crystal & symmetry & case & method & cleavage energy [J/m²] \\
\hline
WSTe & P6$_{3}$mc & 2D form, 5 layers & PBE+D3(BJ) & 0.89 \\